Task: estimate the r2SCAN+D3(BJ) result for a (1 1 1) slab of cubic Hf6In2S (space group Fm-3m) (10.5 Å thick film).
Answer: WF 4.11 eV

Task: estimate the PBEsol result for a (1 0 0) slab of tetragonal Al2SrZn2 (space group I4/mmm) (8.4 Å thick film).
Answer: WF 3.71 eV

Q: What does HSE06 give for a (1 1 0) slab of tetragonal Mo3Ta5 (space group P4/mmm) (4.5 Å thick film)?
A: The WF is 4.63 eV.

Task: estimate the SG4 result for a (0 0 1) slab of orthorhombic Mo2Nb3W (space group Imma) (6.8 Å thick film).
Answer: WF 4.60 eV

Task: estimate the HSE06 result for an atomically thin sheet of 1T-CrTe2 (2-layer stack) (remark: doubtful: this k-mesh is coarse for a metal).
Answer: WF 5.66 eV

Q: What does r²SCAN give for a (100) film of TiCo2Al2 (about 11 Å thick, with Ru for the outermost Al) (remark: doubtful)?
A: The WF is 4.22 eV.

Q: What does r²SCAN give for a (001) film of BaCuSe2 (about 9 Å thick (on the ordered crystal's own axes))?
A: The WF is 4.89 eV.

Q: What does r²SCAN give for a (1 0 0) slab of tetragonal CuMoTi (space group P4/nmm) (7.8 Å thick film)?
A: The WF is 3.62 eV.

Q: What does HISS give for a (10-10) film of Ni6Zn2Ge (about 12 Å thick (on the ordered crystal's own axes))?
A: The WF is 4.59 eV.

Q: What does r²SCAN give for a (0 1 0) slab of orthorhombic GaRhY (space group Pnma) (4.3 Å thick film)?
A: The WF is 3.55 eV.

Q: What does r2SCAN+rVV10 give for the (311) surface of L12 Fe3Ga (space group Pm-3m) (6.5 Å film)?
A: The WF is 4.45 eV.

Q: What does r²SCAN give for the (11-20) surface of Ag2AuIn (space group P3m1) (9.0 Å film)?
A: The WF is 4.24 eV.

Q: What does HSE06 give for a (1 0 1) slab of tetragonal CoIn2 (space group I4/mcm) (6.3 Å thick film) (remark: doubtful)?
A: The WF is 4.02 eV.

Q: What does r²SCAN give for a (10-11) slab of rhombohedral Mo4Ta3 (space group R-3m) (11.4 Å thick film)?
A: The WF is 3.84 eV.

Q: What does mBEEF give for a (10-10) slab of hexagonal Al6IrSi2 (space group P-62m) (11.5 Å thick film) (remark: doubtful)?
A: The WF is 3.80 eV.

Task: estimate the HSE06 result for a film, in (10-11) orientation, of TaTi2 (thickness t ≈ 9 Å).
Answer: WF 4.69 eV